{"compound": "alpha-nitrogen (N)", "method": "rev-vdW-DF2", "E − E(P63/mmc) [meV/atom]": -8.83}
{"compound": "zinc-blende HgSe", "space_group": "F-43m", "method": "LDA", "E − E(P63/mmc) [meV/atom]": -110.6}